First-principles data

HSE06 run on Ir₃Co (100) surface [Imm2, no. 44], t_film = 5.4 Å finished: magnetic moment = 1.02 μB/atom
HISS run on MnGaSn, (001) slab, approximately 12 Å thick, with Zn on the outermost Sn sites finished: magnetic moment = 1.14 μB/atom